Computed values

VFe2Cu (I-4m2) / MACE-MPA-0 (machine-learned potential) / lowest optical phonon frequency at Γ (imaginary shown as negative): 125.7 cm^-1